We ran r2SCAN+rVV10 on a freestanding (111)-oriented monoclinic HfO₂ (P21/c) thin film with a thickness of 5 cation layers (pristine surfaces, ε_biaxial = -3%) (remark: not checked against measurements) and found that its d_1,2 (cation layers numbered from the surface, mean of both surfaces) is 2.884 Å and its d_2,3 (cation layers numbered from the surface, mean of both surfaces) is 2.912 Å.